r²SCAN run on Ge4Se3S (Pmn21) finished: mean Bader effective charge Q_B of Ge = 0.74 e, mean Bader effective charge Q_B of Se = -0.70 e, mean Bader effective charge Q_B of S = -0.87 e